Simulation summary

At the r²SCAN+U level, CoF4Mn (P2/m, monoclinic) shows a theoretical band gap Eg of 3.22 eV.
At the DFT (r2SCAN) level, BiNaO6Ti2 (R-3, rhombohedral) shows a theoretical band gap Eg of 3.45 eV. Experimentally, Na0.5Bi0.5TiO3 (alloy, R3c) has an optical gap of 3.03 eV (ceramic, direct-gap Tauc extrapolation, UV-visible Tauc plot).
At the DFT (r2SCAN) level, Lu3Mg3In3H2 (P-62m) (no spin) shows a theoretical band gap Eg of 0.00 eV.
At the hybrid DFT (HSE06) level, InRbSn2Te6 (P1, triclinic) shows a theoretical band gap Eg of 1.65 eV.
At the DFT (PBE) level, CsO6TaW (Imma, orthorhombic) shows a theoretical band gap Eg of 2.86 eV. Experimentally, CsO6TaW (defect pyrochlore, Fd-3m) has an optical gap of 3.8 eV (powder, undoped).
At the r²SCAN+U+rVV10 level, O3-NaO2Ti shows a theoretical band gap Eg of 1.32 eV.
At the DFT (r2SCAN) level, TiPtSi (Pnma) shows a theoretical band gap Eg of 0.00 eV.
According to hybrid DFT (HSE06), Ac2BiO3Br3 (C2/m) has a theoretical band gap Eg of 4.97 eV.